Calculated properties

Task: estimate the result of a mean-field microkinetic model on rev-vdW-DF2 (worse than guessing on published processes) for thermal atomic layer deposition of Mo5Si3 from MoBr4 followed by SiH4 on the Si-terminated Mo5Si3(110) surface (doses: 10 Pa for 2 s then 100 Pa for 10 s, with 5 s purges) (remark: this model missed its lab check; growth from the precursor alone may be false; some by-products' volatility is assumed; no growth of Mo5Si3; that may be false, as this functional puts deposition too far uphill).
Answer: net growth per cycle of molybdenum at a deposition temperature of 100 °C 0.00 atoms/nm², net growth per cycle of silicon at a deposition temperature of 100 °C 0.00 atoms/nm², net growth per cycle of molybdenum at a deposition temperature of 200 °C 0.00 atoms/nm², net growth per cycle of silicon at a deposition temperature of 200 °C 0.00 atoms/nm², net growth per cycle of molybdenum at a deposition temperature of 300 °C 0.00 atoms/nm² and net growth per cycle of silicon at a deposition temperature of 300 °C 0.00 atoms/nm²